Computed values

Task: estimate the r²SCAN+rVV10 with HSE06 band edges result for a phosphorus substitutional on silicon in La3CuSiSe7 [P6_3] (at the defect's most favorable μ limit) (remark: further charges may be stable).
Answer: formation energy with the Fermi level at midgap 0.42 eV

Task: estimate the r2SCAN result for a DyCoC(100) slab [P4_2/mmc] (top layer Co2C, then Dy2C).
Answer: electron work function 4.39 eV

Task: estimate the r²SCAN+rVV10 result for CuAlSe2 [P-4m2].
Answer: E_exf 17.9 meV Å⁻², E_exfol/atom 67 meV atom⁻¹, ionization potential (IP) of the isolated layer 5.30 eV, electron affinity of the monolayer 3.14 eV and single-layer thickness (outermost atoms, center to center) 3.05 angstrom

Task: estimate the r²SCAN+rVV10 with HSE06 band edges result for MgSnSb2 [I-42d].
Answer: p-type doping limit above the VBM 0.14 eV and n-type doping limit below the CBM 0.01 eV

Q: What does r2SCAN give for an Y3InC(100) slab [Pm-3m] (top layer Y2C, then YIn)?
A: The electron work function is 3.28 eV.

Task: estimate the r2SCAN result for a random solid solution of Ca0.5Mg0.5CN2 [R-3m].
Answer: V/N 12.6 Å³/atom

Q: What does r²SCAN+rVV10 give for a GdTe2(100) slab [P4/nmm] (top layer GdTe2, then GdTe2)?
A: The electron work function is 5.33 eV.

Q: What does HSE06 give for hydrogen at an interstitial site in orthorhombic SrSnO3 [Pnma]?
A: The (+/0) defect level above the top of the valence band is 3.51 eV and the (+/0) defect level below the bottom of the conduction band is 0.02 eV.